Calculated properties

amorphous In-Ga oxide (In:Ga = 1:5), O atom (bonded to 3 In and 1 Ga; 2.79 Å from the defect) at an O vacancy holding two H (charge 0; as two H on metals; the missing O was bonded to 1 In and 2 Ga; nearest metals Ga at 2.0 Å, In at 2.0 Å, Ga at 2.4 Å, Ga at 3.0 Å and Ga at 3.2 Å) / HSE06 on r2SCAN geometries (remark: such values missed their lab check; a learned potential made the glass) / ¹⁷O NMR quadrupolar coupling parameter C_Q: 3.40 MHz
Ir at the coincidence interface of Cu(111) with N-terminated TiN(111), one solute atom per 0.66 nm², matched at 4:3 surface cells, rotated by 30°, TiN strained by -2.4% and -2.4% / r²SCAN (remark: this method missed its lab check; an idealized interface, with no sites tried inside the TiN) / Rice-Wang ΔW_sep per solute, solute retained on the cleaved TiN surface (< 0 embrittling): 1.77 eV / segregation-induced change in W_sep per unit area (solute staying on the TiN fracture surface): 0.43 J/m^2
amorphous In-Ga-Zn oxide (In:Ga:Zn = 1:2:1), Zn atom (bonded to 4 O; 3.93 Å from the defect) at interstitial H (charge -1; as a hydroxyl; nearest metals Ga at 2.5 Å, In at 2.7 Å, In at 3.0 Å, Ga at 3.1 Å and Zn at 3.1 Å) / r²SCAN (remark: such values missed their lab check; a learned potential made the glass; it may ionize in a larger cell; metals trap two of the electrons, and in HSE06 such forms are almost never as stable as charge +1; the sign means little, as η is near 1) / ⁶⁷Zn quadrupole coupling C_Q (eQV_zz/h): -19.7 MHz / EFG asymmetry parameter η: 0.90
the reaction SiHCl3* → SiHCl2* + Cl* on Si-terminated TaSi2(10-12) precovered with 6.5 I per nm², 1.53 nm² cell / harmonic transition-state theory on r2SCAN+rVV10//rev-vdW-DF2 (remark: the same calculation in rev-vdW-DF2 missed its lab check on clean surfaces' barriers; the surface itself rearranges; an adsorbed state may be short-lived; the layer rearranges into a higher form than its reference, and a lower one may exist; the search may have missed a lower arrangement of the layer) / log10 k_f(200 °C) in s⁻¹: -22.5 / log10 k_f(300 °C) in s⁻¹: -16.5 / log10 k_f(400 °C) in s⁻¹: -12.3
amorphous Ga-Zn-O with Ga:Zn = 1:5, metal with a share of the trapped electrons at interstitial H (charge -1; with two electrons trapped on metals) / r²SCAN (remark: such values missed their lab check; a learned potential made the glass; most sites may ionize in a larger cell; most sites include a lasting rearrangement of the glass; most sites are probably less stable than at charge +1) / magnitude of the ⁶⁷Zn quadrupole coupling constant C_Q, averaged over 42 sites where the metal is Zn: 24.6 MHz / smallest absolute ⁶⁷Zn NQCC (C_Q) of 42 sites with Zn in that position: 5.8 MHz / greatest magnitude of C_Q = e²qQ/h for ⁶⁷Zn among 42 sites where the species is Zn: 42.4 MHz / 1σ variation over 42 Zn sites in the unsigned ⁶⁷Zn NMR quadrupolar coupling C_Q: 9.7 MHz / size of the quadrupole coupling C_Q of ⁶⁷Zn, mean over the 9 sites where it's bonded to 2 O: 38.7 MHz / size of the quadrupole coupling C_Q of ⁶⁷Zn, mean over the 33 sites where it's bonded to 3 O: 20.8 MHz
CHOH adsorbed on Mo(110) precovered with 1.7 C6H6 per nm², 1.75 nm² cell / optB88-vdW//rev-vdW-DF2 (remark: the same calculation in rev-vdW-DF2 missed its lab check on clean surfaces) / formation energy (gas-phase references: CH4, H2O, H2): 1.11 eV
CH4* on Al/Cu-terminated η2-CuAl(001), Miller indices in the b < c < a setting / detailed balance with unit sticking on optB88-vdW//rev-vdW-DF2 (remark: the same calculation in rev-vdW-DF2 missed its lab check on binding energies) / log10 of the desorption rate constant in s⁻¹ at 200 °C: 10.8 / log10 of the desorption rate constant in s⁻¹ at 300 °C: 10.9 / log10 of the desorption rate constant in s⁻¹ at 400 °C: 10.9
amorphous phase of In-Ga-Zn-O with 5:1:6 cation stoichiometry, Zn atom (bonded to 4 O; 3.98 Å from the defect) at an O vacancy holding one H (charge +1; as H on metal; the missing O was bonded to 3 In and 1 Zn; nearest metals Zn at 2.0 Å, In at 2.3 Å, In at 2.4 Å, In at 2.8 Å and In at 2.8 Å) / r²SCAN (remark: such values missed their lab check; a learned potential made the glass) / ⁶⁷Zn quadrupole coupling C_Q (eQV_zz/h): -12.7 MHz / EFG asymmetry parameter η: 0.33
amorphous In-Ga oxide (In:Ga = 2:1), O atom (bonded to 1 In and 2 Ga; 2.68 Å from the defect) at interstitial H (charge -1; as H on metal; nearest metals Ga at 1.6 Å, In at 2.3 Å, In at 2.9 Å, In at 3.5 Å and In at 3.6 Å) / r²SCAN (remark: such values missed their lab check; a learned potential made the glass; usually not the lowest form at this charge; includes a lasting rearrangement of the glass) / ¹⁷O NMR quadrupolar coupling parameter C_Q: 4.69 MHz / EFG asymmetry parameter η: 0.14
beta-silicon carbide, carbon self-interstitial (C_i), μ_tot(q = +2) = 0 μB, μ_tot(q = +1) = 1 μB / r2SCAN + one-dimensional multiphonon theory with HSE06 coupling (remark: the carrier changes its orbital on the way; from an extrapolated curve; other routes probably dominate; such values missed their lab check badly, and real capture can be far faster) / direct nonradiative multiphonon electron capture cross section at T = 300 K, initial charge state +2: 8.9e-19 cm²
hydroxylated α-Al2O3(0001), with 15.3 bridging OH per nm², C atom (in C4H10AlO4; bonded to 3 H and C; one of 2 alike) of the adsorbed product of the step O-AlMe(OiPr)* + O3 → O-AlMe(OCMe2-OOOH)* (earlier: AlMe2(OiPr) monomer binds at O-H and loses Me as CH4), coverage 0.73 per nm² / r2SCAN+rVV10 (remark: the product may have lower forms) / r(C-H): 1.09 Å / carbon–carbon bond length: 1.52 Å / height relative to the topmost heavy atom of the surface before adsorption: 4.2 Å
diffusion of the N vacancy along the Σ9 (221)[1-10] symmetric tilt grain boundary in rock-salt TiN / RPBE (remark: not checked against measurements) / E_segr vs the same defect in bulk TiN (<0 = bound): -0.09 eV
O vacancy with two H inside, in amorphous InGaZnO (cation ratio In:Ga:Zn = 1:1:2), averaged across sites / HSE06 (relaxed in HSE06) (remark: a learned potential made the glass; not checked against measurements) / insertion energy per H into the vacancy from H2 gas, empty charge state +2, filled charge state 0, E_F = CBM (negative means favourable): -0.17 eV
α-cristobalite SiO2(101) with 4.9 single silanols per nm², band of the skeletal bend at C bonded to three C and Hf (3 modes per cell) at the reacting site after the step O-H* + Hf(MeCp)2Me(OMe) → O-Hf(MeCp)2(OMe)* + CH4, 1.6 nm² cell / r2SCAN+rVV10 (remark: such values missed their lab check in r2SCAN+rVV10; the product may have lower forms) / ω_harm (intensity-weighted mean): 633 1/cm / harmonic wavenumber after deuteration (H → D): 562 1/cm
gaseous ZnEt2(OMe2), name: (dimethyl ether)diethylzinc / binary-encounter-Bethe (BEB) theory on G0W0 levels//ωB97X-D3(BJ) (remark: not checked against measurements) / Maxwellian EII rate coefficient at kT_e = 2 eV: 6.8e-16 m³/s / Maxwellian EII rate coefficient at kT_e = 3 eV: 5e-15 m³/s / Maxwellian EII rate coefficient at kT_e = 5 eV: 3.1e-14 m³/s / Maxwellian EII rate coefficient at kT_e = 10 eV: 1.6e-13 m³/s
a-Al2O3 on a-InGa3Zn2O8, Zn atom (bonded to 5 O at 1.99 to 2.19 Å; 1.2 Å from the defect's centre; 0.9 Å into the amorphous InGa3Zn2O8 from the interface) at a Ga vacancy with added H (charge 0; 1.5 Å into the amorphous InGa3Zn2O8 from the interface) in a stack / HSE06 ΔSCF (remark: atoms' shifts narrowly missed their lab check; one small model of the interface; includes a wider rearrangement of the stack; atoms move off their sites) / ΔE_B(Zn 2p) referenced to the average line position inside the a-InGa3Zn2O8 layer without the defect: 0.30 eV
the aqueous cleavage of the Si-N bond of Si(NH2)2(OH)-NHSiH3 (a cluster model of silicon nitride) by water, no further explicit waters, etchant at 1 mol/L, associative path / B3LYP-D4/C-PCM (remark: this method missed its lab check; probably overstates the barrier, as another protonated group would leave first; ωB97M-V's Si-N barriers are far below those from measured etch rates) / Gibbs free energy increase at 25 °C between the two points that define the ωB97M-V barrier: 94.2 kJ mol⁻¹
H⁺-coupled one-electron reduction of aqueous [TiF(OH)(H2O)4]²⁺ to [TiF(H2O)5]²⁺ / ωB97M-V/SMD//B3LYP-D4 with no outer waters (remark: this method missed its lab check; the method's mean absolute error on like measurements is 0.49 V) / standard reduction potential on the SHE scale: 0.71 V
β-silicon nitride, vacant nitrogen site paired with a boron-on-silicon substitution (VN–BSi), 3-fold Si-coordinated N site, mean distance 1.73 Å, total magnetic moment 0 μB for q = +2 and 1 μB for q = +1 / HISS (remark: one charge is never the lowest (negative U); such barriers missed their lab check, and real ones can be far lower) / non-radiative electron-capture barrier by Marcus theory, starting from charge state +2: 0.61 eV / ΔE_b for hole capture, q = +1 (classical, from potential energy curves along the configuration coordinate): 0.00 eV / hole capture barrier from Marcus theory (initial charge state +1): 0.00 eV
perovskite BaTiO3 with 2 Pb for Ba in 8 formula units, one quasi-random cell, stress-free, space group Cm, pseudocubic axes a ≤ b ≤ c, single domain at 0 K and fixed strain / GGA-PBEsol (remark: the same calculation in r2SCAN+rVV10 missed its lab check; the cell is polar, so this may be a frozen ferroelectric's response) / mean static dielectric constant ε_0: 120 / static dielectric constant along a: 157 / zero-frequency dielectric constant for E ∥ b: 157 / static permittivity ε_c: 47.1
amorphous In-Zn oxide (In:Zn = 1:5), O atom (neighbours Zn at 1.88 Å (which has 4 O), Zn at 1.93 Å (4 O), In at 2.07 Å (5 O); 3.32 Å from the defect) at an O vacancy (charge 0; the missing O was bonded to 3 In; nearest metals In at 1.8 Å, In at 1.9 Å, In at 2.3 Å, Zn at 3.1 Å and Zn at 3.2 Å), 1 eV broadening, energy scale calibrated to ZnO's measured peak / r2SCAN with half a core hole (remark: not checked against measurements; a learned potential made the glass) / O K-edge XANES peak height (absolute cross section, peak 1 of 5): 0.57 Mb / σ_peak (O K-edge, 2nd of 5 peaks): 0.86 Mb / O K-edge XAS peak height (absolute cross section, 3rd of 5 peaks): 0.86 Mb / absolute height of the 4th of 5 oxygen K-edge XAS peaks: 0.68 Mb / absolute height of the 5th of 5 oxygen K-edge XAS peaks: 0.53 Mb
amorphous phase of In-Ga-Zn-O with 3:2:1 cation stoichiometry, O atom (bonded to 2 In and 2 Ga; 3.35 Å from the defect) at an O vacancy (charge +2; the missing O was bonded to 1 In, 1 Ga and 2 Zn; nearest metals In at 2.2 Å, Zn at 2.3 Å, Ga at 2.5 Å, Zn at 2.6 Å and In at 3.6 Å) / HSE06 on r2SCAN geometries (remark: such values missed their lab check; a learned potential made the glass; includes a lasting rearrangement of the glass) / ¹⁷O NMR quadrupolar coupling parameter C_Q: 3.20 MHz
O vacancy near the SiO2 interface on the polar faces of 4H-SiC (model 3), 5.3 Å into the amorphous SiO2 from interface 1, the Si face, (0001), of 4H-SiC against SiO2, at a site bonded to 2 Si, Fermi level at the VBM of 4H-SiC, against O2 molecules / HSE (remark: one site in one model; not converged with the cell's size; not checked against measurements) / formation energy of the +2 charge state: 3.82 eV
amorphous phase of In-Ga-Zn-O with 2:1:1 cation stoichiometry, O atom (bonded to 2 In and 1 Zn; to 3 In and 1 Zn without the defect; 2.74 Å from the defect) at an O vacancy holding one H (charge -1; as H on metal; the missing O was bonded to 3 In and 1 Zn; nearest metals Zn at 1.7 Å, In at 1.9 Å, In at 2.0 Å, In at 2.4 Å and Ga at 3.7 Å) / r²SCAN (remark: such values missed their lab check; a learned potential made the glass; it may ionize in a larger cell; metals trap two of the electrons, and in HSE06 such forms are almost never as stable as charge +1) / ¹⁷O NMR quadrupolar coupling parameter C_Q: 4.95 MHz / EFG asymmetry parameter η: 0.06